DFT results

Formula & Space group & Method & Remark & Energy difference ΔE with respect to the trigonal prismatic 2H phase [meV per atom] \\
\hline
1T-TaS2 & P-3m1 & PET-OMAD-S (machine-learned potential) & doubtful: it includes the strain energy of another functional's geometry & 19.52 \\
ReTe2 & P-3m1 & LDA (VWN) & doubtful: it includes the strain energy of another functional's geometry & 121.0 \\
TaSe2 & Pa-3 & PET-MAD-S 1.6 (machine-learned potential) & doubtful: it includes the strain energy of another functional's geometry & 421.6 \\
WTe2 & Pa-3 & WC & doubtful: it includes the strain energy of another functional's geometry & 474.5 \\
3R-WS2 & R3m & LDA & doubtful: it includes the strain energy of another functional's geometry & 1.21 \\